Calculated properties

PET-OMat-S+D3(BJ) (machine-learned potential) run on ScSiTe3 (space group P-31m) finished: enthalpy of formation = -0.67 eV/atom
MACE-MPA-0 (machine-learned potential) run on MoSe3 (space group Cmcm) (remark: doubtful: it includes the strain energy of another functional's geometry) finished: enthalpy of formation = 0.00 eV/atom
MACE-MPA-0 (machine-learned potential) run on monoclinic Mg2Pd2In3 (space group C2/m) finished: enthalpy of formation = -0.42 eV/atom
rev-vdW-DF2 run on monoclinic ordered Sn0.5Ge0.5Sb2Te4 (space group C2/m), sheet, 1-layer slab finished: enthalpy of formation = -0.10 eV/atom
PET-OMat-S+D3(BJ) (machine-learned potential) run on rhombohedral LiMgH3 (space group R-3) finished: enthalpy of formation = -0.33 eV/atom
LDA run on monoclinic ordered Mg0.5Zn0.5Se (space group Cm) (remark: doubtful: it includes the strain energy of another functional's geometry) finished: enthalpy of formation = -0.93 eV/atom
SCAN+rVV10 run on SrPdSi (space group P213) (remark: doubtful: it includes the strain energy of another functional's geometry) finished: enthalpy of formation = -0.84 eV/atom
MACE-MPA-0 (machine-learned potential) run on tetragonal ordered Mg1.5Zn1.5BN3 (space group I4mm) finished: enthalpy of formation = -0.44 eV/atom